Calculated properties

## Ca$_2$CuGaRh [Imm2]
PBEsol results
formation energy per atom: -0.5 eV/atom

## ordered Rb$_{0.5}$Cs$_{0.5}$ScS$_2$ [P$\bar{6}$m2]
evGW@r2SCAN results
calculated bandgap energy: 4.0 eV